DFT results

With optB88-vdW, we obtain for a (0001)-oriented surface of α-zirconium in P63/mmc (d_slab = 7.7 Å) an electronic DOS in a window of about ±0.2 eV centered on the Fermi energy of 1.547 states/eV per atom.